* the Si adatom on Si-terminated C11b MoSi2(101), ideal cut, lowest-energy termination: DFT (r2SCAN) (remark: this method missed its lab check on pure metals' adatoms; this ideal face wouldn't be stable in equilibrium) hopping barrier along [010] 0.31 eV, Em⊥, migration barrier perpendicular to the [010] direction 0.57 eV
* diffusion of the interstitial H along the (10-11) twin boundary in WC-type TaN: DFT-PBEsol (remark: not checked against measurements) migration barrier Em, [1-210] direction 2.42 eV, migration barrier Em, [10-1-2] direction 3.20 eV, migration barrier along the easiest direction, referenced to bulk 0.75 eV, migration barrier in the easiest direction minus the bulk's, plus the segregation energy -0.43 eV
* diffusion of the B interstitial or interstitialcy in bulk diamond-cubic Si, charge +1: hybrid DFT (HSE06) (remark: not checked against measurements; no finite-size charge correction) barrier to migration 0.76 eV
* diffusion of the Co vacancy along the coincidence interface of Si-terminated CoSi2(111) with N-terminated wurtzite AlN(000-1), matched at 9:13 surface cells, rotated by 13.9°, AlN strained by 0.7% and 0.7%: DFT (r2SCAN) (remark: this method missed its lab check; an idealized interface) migration barrier Em, [1-21] direction 2.26 eV, migration barrier along the easiest direction, referenced to bulk -0.37 eV, migration barrier in the easiest direction minus the bulk's, plus the segregation energy -1.63 eV
* TiN (titanium nitride) (Fm-3m, no. 225), vacancy-mediated bismuth diffusion, on N's site, paired with a vacancy of N: optB86b-vdW on r2SCAN geometries (remark: not checked against measurements; activation energies built on it missed their lab check) migration barrier in all three dimensions 2.92 eV, E_saddle,max (solute hops) − E_min (solute–vacancy pair) 1.96 eV
* RhSi (rhodium silicide) (Pnma, no. 62), vacancy-mediated cobalt diffusion, on Si's site, paired with a vacancy of Si, axes b < a < c: optB86b-vdW on r2SCAN geometries (remark: not checked against measurements; activation energies built on it missed their lab check) activation energy for migration in the [010] direction 0.55 eV, Em (3D), upper bound 1.64 eV, E_saddle,max (solute hops) − E_min (solute–vacancy pair) 0.26 eV
* IrO2 (iridium oxide) (P4_2/mnm, no. 136), vacancy-mediated rhenium diffusion, on Ir's site, paired with a vacancy of Ir: DFT (r2SCAN) (remark: not checked against measurements; a lower path may be missing; activation energies built on it missed their lab check) migration barrier in all three dimensions 5.89 eV, E_saddle,max (solute hops) − E_min (solute–vacancy pair) 5.46 eV
* Hf (hafnium) (P6_3/mmc, no. 194), vacancy-mediated rhenium diffusion, on Hf's site, paired with a vacancy of Hf: RPBE on r2SCAN geometries (remark: not checked against measurements) activation energy for migration within the (001) plane 0.92 eV, Em (3D), upper bound 1.02 eV, E_saddle,max (solute hops) − E_min (solute–vacancy pair) 0.92 eV, impurity–vacancy binding energy (positive if attractive) 0.17 eV